Simulation summary

| Crystal | Symmetry | Case | Functional | Result | experimental value |
|---|---|---|---|---|---|
| LaSmSb | I4/mmm | - | r²SCAN | crystallographic density D<sub>x</sub> 7.40 g cm⁻³; decomposition energy (negative if stable) 13 meV/atom; DOS at E<sub>F</sub> 0.86 per eV per atom | - |
| chalcopyrite InAgS<sub>2</sub> | - | - | PBE | crystallographic density D<sub>x</sub> 4.71 g cm⁻³; decomposition energy (negative if stable) -48 meV/atom; cohesive energy of the solid 3.18 eV per atom | density = 4.97 g/cm³ (chalcopyrite) |
| YAgZnAs2 | P3m1 | - | r²SCAN+rVV10 | modulus of rigidity (G) 28 GPa; Young's modulus (Y) 75 GPa | - |
| Pd<sub>2</sub>CoTe<sub>2</sub> | Ibam | - | r²SCAN | crystallographic density D<sub>x</sub> 9.53 g cm⁻³; decomposition energy (negative if stable) 72 meV/atom; cohesive energy of the solid 3.72 eV per atom; DOS at E<sub>F</sub> 0.39 per eV per atom | - |
| Zr<sub>3</sub>Li<sub>2</sub>Ge<sub>3</sub> | P6<sub>3</sub>/mcm | non-spin-polarized | r²SCAN | B<sub>0</sub> 89 GPa | - |
| RhLi | Pm-3m | - | PBE | crystallographic density D<sub>x</sub> 7.37 g cm⁻³; cohesive energy of the solid 3.62 eV per atom; DOS at E<sub>F</sub> 1.20 per eV per atom | - |
| Ta2Mo3 | I4/mmm | no spin | r²SCAN+rVV10 | crystallographic density D<sub>x</sub> 13.22 g cm⁻³; cohesive energy of the solid 7.14 eV per atom; DOS at E<sub>F</sub> 0.548 per eV per atom | - |
| CoBa<sub>2</sub>O<sub>4</sub> | C2/m | - | r²SCAN+U | formation energy per atom -2.23 eV per atom | - |
| CoVTa<sub>2</sub> | Amm2 | - | r²SCAN | mean atomic volume 14.9 Å³ per atom | - |
| CrSF | Imma | - | PBE | net magnetic moment μ 1.00 Bohr magnetons per atom | - |
| TiNaSb | P4/nmm | - | r²SCAN | maximum on-site magnetic moment 1.35 μB; μ<sub>0M</sub> 0.00 T; abs((N_↑ − N_↓)/(N_↑ + N_↓)) at E<sub>F</sub> 0.0 %; lowest energy among non-FM spin configurations, referenced to FM -6 meV per magnetic atom | - |
| CaLiN | Pnma | - | DD-r²SCANH | calculated band gap E<sub>g</sub> 3.02 eV | - |